- Ca3Ni2Sn4 (C2/m): DFT-r2SCAN shortest distance between two atoms 2.512 Å
- Cu2HgSiTe2S2 (Fmm2): DFT-HSE06 mean distance from S to its 4 nearest neighbours 2.419 Å
- SrMgCu2Si2 (P-3m1), neutral Cu-on-Si antisite, 24-atom cell, from the pure elements: DFT-r2SCAN defect formation energy 0.7 eV
- Hf4CN3 (P4/mmm), neutral vacancy on the carbon sublattice, 32-atom supercell, elemental reference states: DFT-r2SCAN defect formation energy 2.1 eV
- Ti2CoNi2Si4 (P3m1), (11-20) surface, 3.8 Å film: DFT-r2SCAN density of states within about 0.2 eV of the Fermi level 0.683 states/eV per atom
- PtAu4Ag4 (I4/mmm), (001) surface, 8.2 Å film: DFT-PBEsol work function 4.9 eV
- YAgZrS4 (Imma), bromine-on-sulfur substitution (next to 1 Ag, 2 Y and 1 Zr), 1 of 16 replaced: DFT-r2SCAN lattice constant a 7.523 Å, lattice constant b 7.998 Å, lattice constant c 11.06 Å, mean distance from the doped site to its 4 nearest neighbours 2.937 Å, change in volume per atom 0.442 %
- LaCu2Zn4 (I4/mmm): DFT-PBEsol lowest optical phonon at the zone centre (negative if imaginary) 83.46 cm⁻¹
- MoPd6Zn (P4/mmm): PET-OMat-S (machine-learned potential) volume 15 Å³ per atom
- Sr2AlBiO6(1 0 0) surface (I4/m), 8.3 Å slab: DFT-HSE06 mean distance to the nearest neighbour 2.004 Å, distance between the film's outermost nuclei 7.985 Å, shortest distance between two atoms 1.744 Å
- In2GaAs2Sb (P1), zinc-on-gallium substitution (next to 3 As and 1 Sb), 1 of 6 replaced: DFT-r2SCAN theoretical gap between filled and empty levels 0.000 eV
- GaAlAsSb(0 1 0) surface (Pmc21), 14.4 Å slab: DFT-PBEsol surface energy 0.5 J/m²
- Ni6BSn2 (Fm-3m), neutral vacancy on the nickel sublattice, 36-atom host supercell: MGGAC density of states within about 0.4 eV of the Fermi level 0.542 states/eV per atom
- MgPd8(1 0 0) surface (I4/mmm), 8.3 Å slab: r2SCAN+SOC (remark: doubtful: it includes the strain energy of another functional's geometry) surface energy 1.8 J/m²
- Sc2S2Se (Immm): DFT-HSE06 volume 23 Å³ per atom
- Zr2TiSnTe8 (P2/m), selenium-on-tellurium substitution (next to 1 Sn, 1 Ti and 1 Zr), 1 of 16 replaced: rVV10 density of states within about 0.4 eV of the Fermi level 0.483 states/eV per atom